DFT results

Rh_i in amorphous TiO2, Fermi level at mid-gap by DD-PBE0 on r2SCAN geometries (remark: not checked against measurements; a learned potential made the glass) → energetically favored charge state 3 e